Calculated properties

According to transition-state theory on r²SCAN+rVV10, the reaction [C6H6N]* + TiBr4 → Br* + [C6H6N]TiBr3 at a full inhibitor layer of aniline (bound by aniline → C6H6N* + ½ H2; 5.4 per nm²), less one molecule per cell, on bare copper(111) (1.48 nm² cell, gas at 10 Pa) (remark: not checked against measurements; a lower path may exist; from a constrained structure, not a true saddle; the top may be a constrained point on the way into the layer; with estimated vibrations) has a log10 of the net rate per site in s⁻¹, ignoring competing reactions (250 °C) of -9.6, a log10 of the net rate per site in s⁻¹, ignoring competing reactions (400 °C) of -7.5 and a log10 of the net rate per site in s⁻¹, ignoring competing reactions (550 °C) of -6.2.

At the HSE06-D3(BJ)//r²SCAN+rVV10 level, the reaction MoOF3* + H2 → MoHF3(OH)* on amorphous HfO2 with 6.7 OH per nm², carrying the product of O-H* + MoOF4 → O-MoOF3* + HF (1.19 nm² cell) (remark: not checked against measurements; one patch of a glass that a learned potential made; the precursor's own reaction is doubtful) shows an activation barrier (from the adsorbed state) of 1.99 eV, a transition-state energy (relative to the separated reactants) of 1.88 eV and a reaction energy (from the separated reactants to the adsorbed products) of 0.55 eV.

At the r²SCAN+rVV10 level, bis(acetylacetonato)dioxomolybdenum adsorbed on hydroxylated monoclinic ZrO₂(1̄11) with 4.5 bridging OH nm⁻² (1.33 nm² cell) (remark: includes a rearrangement of the surface) shows a harmonic entropy of adsorption (250 °C, 1 bar) of -253 J/(mol K).

According to r²SCAN+rVV10, the reaction C4H7O* + H2O → butanal + OH* at a full inhibitor layer of butanal (bound by butanal → C4H7O* + ½ H2; 5.6 per nm²) on bare TiN(100) (1.78 nm² cell) has a Bader charge of the reacting C atom at the transition state of -0.16 e and a Bader charge of the reacting H atom at the transition state of 0.38 e.

According to transition-state theory on r²SCAN+rVV10 (no better than guessing on published processes), the initial uptake of bis(N,N'-diisopropylacetamidinato)manganese with no inhibitor on bare Cu(111) versus amorphous SiO2 with 4.1 OH per nm² (precursor at 10 Pa) (remark: this method missed its lab check on sticking probabilities; first steps on ideal surfaces, not a film's selectivity; one patch of a glass that a learned potential made; the slab has a lower form; this approach missed its lab check on selectivity; uptake on Cu(111) may be too high; uptake on SiO2 may be too high) has a log10 of the uptake rate on Cu(111) over that on SiO2 (150 °C) of 0.0, a log10 of the uptake rate on Cu(111) over that on SiO2 (250 °C) of 0.0 and a log10 of the uptake rate on Cu(111) over that on SiO2 (350 °C) of 0.0.

At the optB88-vdW//r²SCAN+rVV10 level, the reaction C2H3O2* + N2H4 → AcOH + NHNH2* at a full inhibitor layer of acetic acid (bound by AcOH + OH* → C2H3O2* + H2O; 0.7 per nm²) on methylated amorphous SiO2 (a model of SiOCH), with 2.8 Si-CH3 and 1.4 OH per nm² (1.45 nm² cell) (remark: r2SCAN+rVV10 missed its lab check on layers' densities and losses; a higher saddle may lie on the way; one patch of a glass that a learned potential made; the slab may have a lower form) shows an activation barrier (from the adsorbed state) of 0.78 eV and a transition-state energy (relative to the separated reactants) of 0.19 eV.

According to transition-state theory on r²SCAN+rVV10, (tert-butylimido)tris(dimethylamido)tantalum adsorbed on a full inhibitor layer of butanethiol (bound by BuSH → C4H9S* + ½ H2; 6.1 per nm²), less one molecule per cell, on bare tungsten(110) (1.48 nm² cell, gas at 10 Pa) (remark: not checked against measurements; the reference layer relaxed to a lower form; with estimated vibrations) has a log10 of the equilibrium fractional coverage by the intact molecule, ignoring reactions (250 °C) of -9.6.

At the transition-state theory on r²SCAN+rVV10 level, the reaction RuCp2 → C10H9Ru* + H* (by C-H scission, with the H going to the surface's O; RuCp2 = bis(cyclopentadienyl)ruthenium) on Mo(110) surface covered by half a monolayer of oxygen on triply coordinated sites in a (2×1) pattern (1.12 nm² cell, gas at 10 Pa) (remark: this method missed its lab check on sticking probabilities; the product can fall back, so it assumes a further step that takes 1 s; with estimated vibrations) shows a log10 of the net rate per site in s⁻¹, ignoring competing reactions (150 °C) of -5.8, a log10 of the net rate per site in s⁻¹, ignoring competing reactions (250 °C) of -7.3, a log10 of the net rate per site in s⁻¹, ignoring competing reactions (350 °C) of -8.2 and a log10 of the net rate per site in s⁻¹, ignoring competing reactions (450 °C) of -8.9.

According to transition-state theory on HSE06-D3(BJ)//r²SCAN+rVV10, the reaction Mo(cht)(CO)2* + H2 → Mo(cht)(CO)(H2)* + CO on a-Ta₂O₅ (4.7 OH nm⁻²) bearing Mo(cht)(CO)₂* from Mo(cht)(CO)₃ → Mo(cht)(CO)₂* + CO (1.27 nm² cell, gas at 10 Pa) (remark: not checked against measurements; one patch of a glass that a learned potential made; the ligand could probably leave far faster unaided; the slab has a lower form; with estimated vibrations) has a log10 of the rate constant of the reaction from the adsorbed state in s⁻¹ (250 °C) of -1.9.

At the HSE06-D3(BJ)//r²SCAN+rVV10 level, tricarbonyl(trimethylenemethane)ruthenium adsorbed on β-Si₃N₄(0001) with a mixed termination of Si-H at 6.0 nm⁻² and NH at 6.0 nm⁻² (1.50 nm² cell) (remark: not checked against measurements) shows a molecular adsorption energy (negative if bound) of -0.63 eV.

At the transition-state theory on r²SCAN+rVV10 level, the reaction O-H* + MoCl5 → O-MoCl4* + HCl at a full inhibitor layer of benzoic acid (bound by PhCOOH + OH* → C7H5O2* + H2O; 4.5 per nm²), less one molecule per cell, on amorphous Al₂O₃ surface bearing 7.2 OH groups per nm² (1.11 nm² cell, gas at 10 Pa) (remark: not checked against measurements; an unconfirmed saddle; one patch of a glass that a learned potential made; other bonds change too; the slab has a lower form; with estimated vibrations) shows a log10 of the net rate per site in s⁻¹, ignoring competing reactions (250 °C) of -1.1, a log10 of the net rate per site in s⁻¹, ignoring competing reactions (400 °C) of -1.2 and a log10 of the net rate per site in s⁻¹, ignoring competing reactions (550 °C) of -1.2.

According to optB88-vdW//r²SCAN+rVV10, the reaction Si-H* + HfCl4 → Si-Cl* + HfHCl3 on hydrogen-terminated silicon (110) surface with one H atom on each topmost Si (1.25 nm² cell) (remark: not checked against measurements) has a reaction energy (from the separated reactants to the adsorbed products) of 0.59 eV, a reaction energy (from the separated reactants to the separated products) of 1.12 eV and a desorption energy of the gaseous product of 0.53 eV.

According to transition-state theory on rev-vdW-DF2//r²SCAN+rVV10, the reaction C2H5O* + H2O → EtOH + OH* at a full inhibitor layer of ethanol (bound by EtOH + OH* → C2H5O* + H2O; 3.4 per nm²) on native oxide of tungsten, modeled as amorphous WO₃ with 4.1 OH per nm² (1.46 nm² cell, gas at 10 Pa) (remark: r2SCAN+rVV10 missed its lab check on layers' densities and losses; a lower path may exist; one patch of a glass that a learned potential made) has a Arrhenius activation energy of the reaction from the adsorbed state (250 °C) of 1.33 eV, a log10 of the rate constant of the reaction from the adsorbed state in s⁻¹ (250 °C) of 2.3, a log10 of the reverse rate constant in s⁻¹ (250 °C) of 10.7 and a log10 of the reaction probability per collision (250 °C) of -10.4.

According to transition-state theory on rev-vdW-DF2//r²SCAN+rVV10, the reaction [C2H3O2]* + Ru(acac)2(CO)2 → [C2H3O2]Ru(acac)2(CO)* + CO (Ru(acac)2(CO)2 = bis(acetylacetonato)dicarbonylruthenium) at a full inhibitor layer of acetic acid (bound by AcOH → C2H3O2* + ½ H2; 7.6 per nm²), less one molecule per cell, on bare ruthenium(0001) (1.57 nm² cell, gas at 10 Pa) (remark: not checked against measurements; an unconfirmed saddle; the top may be a constrained point on the way into the layer; with estimated vibrations) has a Arrhenius activation energy of the reaction from the adsorbed state (250 °C) of 2.88 eV, a log10 of the rate constant of the reaction from the adsorbed state in s⁻¹ (250 °C) of -16.4, a log10 of the reverse rate constant in s⁻¹ (250 °C) of 2.7 and a log10 of the reaction probability per collision (250 °C) of -28.9.

According to rev-vdW-DF2//r²SCAN+rVV10, the reaction Ge-H* + B2H6 → Ge-B2H5* + H2 on 2×1 reconstruction of the Si₀.₅Ge₀.₅ (100) surface terminated with one hydrogen per dimerized atom (1.22 nm² cell) (remark: r2SCAN+rVV10 missed its lab check on barriers; one random arrangement of the alloy; other bonds change too) has an activation barrier (from the adsorbed state) of 1.24 eV and a transition-state energy (relative to the separated reactants) of 1.04 eV.

At the r²SCAN+rVV10 level, the reaction MoO2Cl2 → MoO2Cl* + Cl* at a full inhibitor layer of butylphosphonic acid (bound by BuPO3H2 → PC4H10O3* + ½ H2; 5.4 per nm²) on bare Co(0001) (1.47 nm² cell) (remark: not checked against measurements; the inhibitors move aside, over an unknown barrier) shows a reaction energy (from the separated reactants to the adsorbed products) of 1.31 eV.